First-principles data

DFT (LDA) gives B₂NP (space group P3m1) (remark: doubtful: the gap is so narrow that the bands may be inverted) a direction-averaged hole mass mh (harmonic mean) of 0.327 m0.

rSCAN gives GaAl₂P₂Sb (space group I4̄m2) (constrained to the GaAl₂P₂As lattice) (remark: doubtful) a direction-averaged hole mass mh (harmonic mean) of 0.265 m0.

DFT (LDA) gives calcite CaCO3 (space group R-3c) (-1.5% uniaxial strain along [0001]) a direction-averaged hole mass mh (harmonic mean) of 2.319 m0.

DFT-PBE predicts that CuAu-ordered GaAlN₂ has a direction-averaged hole mass mh (harmonic mean) of 0.480 m0.

PBEsol+D3 predicts that rutile MgF₂ (space group P4₂/mnm) (ε_[001] = -2%, uniaxial) has a direction-averaged hole mass mh (harmonic mean) of 2.916 m0, an energy difference ΔE with respect to the unstrained lattice of 1.986 meV/atom and a longitudinal stress in uniaxial tension (+) or compression (−) of -3.088 GPa.

DFT-PBE predicts that BN (space group F-43m) (+1% biaxial strain in the (110) plane) has a direction-averaged hole mass mh (harmonic mean) of 0.522 m0.

MS2 predicts that In4P3Sb (space group P-43m) has a direction-averaged hole mass mh (harmonic mean) of 0.091 m0.

DFT (LDA) predicts that CaHgZnTe3 (space group P3m1) has a direction-averaged hole mass mh (harmonic mean) of 0.267 m0.

DFT-PBEsol gives Au2S (space group Pn-3m) (at 2 GPa) a direction-averaged hole mass mh (harmonic mean) of 0.371 m0.

DFT-PBE predicts that cubic Li₃Sb has a direction-averaged hole mass mh (harmonic mean) of 0.277 m0.

DFT-PBEsol predicts that AlBN₂ (space group P3m1) has a direction-averaged hole mass mh (harmonic mean) of 0.836 m0, an isotropic shear modulus μ (Hill approximation) of 143.8 GPa, an isotropic Young's modulus in the Voigt–Reuss–Hill (VRH) scheme of 362.5 GPa, a C11 of 438.6 GPa and a C12 of 160.3 GPa.

DFT-PBE gives RbLuS₂ (space group R3̄m) a direction-averaged hole mass mh (harmonic mean) of 0.512 m0.

DFT-r2SCAN predicts that Cs₂AgSbCl₆ double perovskite (under 2 GPa pressure) has a direction-averaged hole mass mh (harmonic mean) of 0.367 m0.

WC predicts that rock-salt BaTe (space group Fm-3m) has a direction-averaged hole mass mh (harmonic mean) of 0.370 m0.

DFT-PBEsol gives AlB₂N₃ (space group I4̄m2) (under biaxial strain of +1.6% in the (001) plane, other dimensions fixed) (remark: doubtful) a direction-averaged hole mass mh (harmonic mean) of 0.786 m0.

When GaAs (F-43m) is measured, the hole mass is 0.51 m_e (density-of-states). DFT-PBE gives cubic GaAs a direction-averaged hole mass mh (harmonic mean) of 0.061 m0.